At the HISS level, GeInS3 in C2/m (biaxially strained by -2% in the (001) plane) shows a calculated bandgap of 2.14 eV.

According to LDA+U, Ba2SrMn2O8 in R-3m has a maximum atom-resolved spin moment of 1.752 μB.

At the DD-r2SCANH level, BF4H3O in P-1 (at p = 4.5 GPa) shows a calculated bandgap of 14.92 eV.

According to BEEF-vdW, IN3Sr in P21/m has a mean atomic volume of 22.0 Å^3/atom.

According to PBEsol+DMFT, CrO8Sn2Ti in Immm has a largest persistent d-electron local moment in the paramagnet of 2.003 μB and a largest instantaneous d-shell magnetic moment of 2.327 μB.

According to DFT-PBEsol, AgCu6Si in P-6m2 has an elastic constant C33 of 260.6 GPa, an elastic constant C44 of 40.76 GPa, a Poisson's ratio (Hill) of 0.360, a polycrystalline longitudinal elastic wave velocity v_l of 5.065 km s⁻¹, a polycrystalline transverse sound velocity of 2.369 km s⁻¹ and a Θ_D (elastic) of 345.7 K.

According to DFT-r2SCAN, indium orthoniobate in Cmcm has a calculated minimum direct energy gap of 4.216 eV.

At the BEEF-vdW level, Cr2TiNbHf2N6 in C2 shows a net magnetic moment μ of 0.35 Bohr magnetons per atom.